Simulation summary

According to r2SCAN+D4, Bi2C2Sc2Zr (R-3m) has a V/N of 20.0 Å^3/atom.
According to r2SCAN, the (0001) surface of Nb2AuC (P63/mmc) has an Ead (intact H2O, r2SCAN) of -0.76 eV.
At the r2SCAN level, BaCa2O12Te2Zn3 (I41/acd) shows a total magnetic moment per atom of 0.00 μ_B/atom.
According to r2SCAN, the (110) surface of Zr2Ru5Ga2 (Cmcm) has a γ_surf of 2.17 J/m^2.